DFT results

With optPBE-vdW, we obtain for lead selenide (PbSe3) (space group Pnma) a calculated energy separation between the highest filled and lowest empty states of 0.051 eV. With DFT-PBEsol, we obtain for a neutral vacancy on the C sublattice (V_C) in Si7C2Ge5 (space group C2) (56-atom cell) a calculated energy separation between the highest filled and lowest empty states of 0.000 eV. With DFT-PBEsol, we obtain for a Cd-for-Ga substitution (Cd_Ga) in In5GaP2As4 (space group P3m1) (1 in 4) a calculated energy separation between the highest filled and lowest empty states of 0.000 eV. Calculations on an Ag-for-Cd substitution (Ag_Cd) in cadmium polonide (space group F-43m) (1 in 16) with DFT (r2SCAN) yield a calculated energy separation between the highest filled and lowest empty states of 0.000 eV. With BEEF-vdW, we obtain for a P-for-S substitution (P_S) in uranium palladium sulfide (UPd2S4) (space group C2/c) (1 in 16) a calculated energy separation between the highest filled and lowest empty states of 0.026 eV. With GAM, we obtain for a Cu-for-Co substitution (Cu_Co) (site 2 of 2) in calcium cobalt phosphide (CaCo2P2) (space group P3221) (1 in 12) a calculated energy separation between the highest filled and lowest empty states of 0.000 eV. Calculations on Ge15Si (space group Cm) with DFT-PBEsol (remark: doubtful: it relaxed to a cell whose proportions differ from the given one's by over 8%) yield a calculated energy separation between the highest filled and lowest empty states of 0.000 eV. With r2SCAN+rVV10, we obtain for a Ru-for-Si substitution (Ru_Si) in cubic calcium metasilicate perovskite (space group Pm-3m) (1 in 7) (remark: doubtful: the run may have ended in a false, metastable or unconverged electronic or spin state) a calculated energy separation between the highest filled and lowest empty states of 0.000 eV. Calculations on a Re-for-Nb substitution (Re_Nb) in m-lanthanum niobate (1 in 4) with r2SCAN+D3(BJ) yield a calculated energy separation between the highest filled and lowest empty states of 1.181 eV. Calculations on neutral Pb on the Se site (Pb_Se) (next to 4 Pb and 2 Sn) in lead tin selenide (Pb5Sn2Se7) (space group P-1) (28-atom cell) with hybrid DFT (HSE06) yield a calculated energy separation between the highest filled and lowest empty states of 0.000 eV. With hybrid DFT (HSE06), we obtain for a Nb-for-Cu substitution (Nb_Cu) in copper(I) nitride (space group Pm-3m) (1 in 24) (remark: doubtful: the run may have ended in a false, metastable or unconverged electronic or spin state) a calculated energy separation between the highest filled and lowest empty states of 0.000 eV. Calculations on Ta2Nb4As3P3 (space group C2) with SG4 yield a calculated energy separation between the highest filled and lowest empty states of 0.000 eV. Calculations on a neutral vacancy on the P sublattice (V_P) (site 5 of 5) in indium gallium phosphide (InGa4P5) (space group R3m) (30-atom cell) with DFT-PBEsol yield a calculated energy separation between the highest filled and lowest empty states of 0.000 eV. With TM, we obtain for Cr3Mn3O8 (space group C2/m) (remark: not the ground state) a calculated energy separation between the highest filled and lowest empty states of 0.153 eV. Calculations on a Fe-for-Si substitution (Fe_Si) in high-pressure clinoenstatite (magnesium metasilicate) (25% Fe) with optPBE-vdW yield a calculated energy separation between the highest filled and lowest empty states of 0.678 eV. With DD-PBE0, we obtain for a P-for-O substitution (P_O) (site 3 of 3) in dicalcium aluminate (space group Ima2) (1 in 20) a calculated energy separation between the highest filled and lowest empty states of 2.959 eV, a cell spin magnetic moment of 1 μB and a max. atomic spin moment ms of 0.392 μB. With PBE0-1/3, we obtain for a neutral vacancy on the Ga sublattice (V_Ga) in GaSi3C3N (space group Pm) (32-atom cell) a calculated energy separation between the highest filled and lowest empty states of 1.317 eV, a cell spin magnetic moment of 3 μB and a max. atomic spin moment ms of 0.506 μB. With AM05, we obtain for a Cs-for-Rb substitution (Cs_Rb) in rubidium molybdenum sulfide (RbMo3S3) (space group P63/m) (1 in 4) a calculated energy separation between the highest filled and lowest empty states of 0.000 eV. Calculations on a Re-for-Ti substitution (Re_Ti) in titanium disulfide (space group I41/amd) (1 in 8) with r2SCANh yield a calculated energy separation between the highest filled and lowest empty states of 0.000 eV. With r2SCAN+D3(BJ), we obtain for a neutral vacancy on the B sublattice (V_B) in Ga4BAs4Sb (space group R3m) (40-atom cell) a calculated energy separation between the highest filled and lowest empty states of 0.000 eV. With DD-RSH-CAM, we obtain for an Al-for-Mn substitution (Al_Mn) in manganese chromium fluoride (MnCrF5) (space group C2/c) (1 in 4) a calculated energy separation between the highest filled and lowest empty states of 2.279 eV, a cell spin magnetic moment of 28 μB and a max. atomic spin moment ms of 4.446 μB. With optB88-vdW, we obtain for In3GaP2As2 (space group Fmm2) a calculated energy separation between the highest filled and lowest empty states of 0.101 eV. With DD-RSH-CAM, we obtain for a Te-for-Br substitution (Te_Br) (site 1 of 2) in Cs4HBr3 (space group Cmmm) (16.7% Te) a calculated energy separation between the highest filled and lowest empty states of 3.013 eV, a cell spin magnetic moment of 1 μB and a max. atomic spin moment ms of 0.591 μB. Calculations on Ag8Hg4Ge4PS15 (space group Cm) with hybrid DFT (HSE06) yield a calculated energy separation between the highest filled and lowest empty states of 0.000 eV.